When Al3MoC4 (space group R-3m) (on the lattice of Ti3MoC4) is calculated with vdW-DF-cx, the D(E) averaged from about 0.2 eV below to about 0.2 eV above EF is 0.404 states/eV per atom.
When LiO2I (space group #138) is calculated with RS-DDH, the calculated bandgap is 2.29 eV.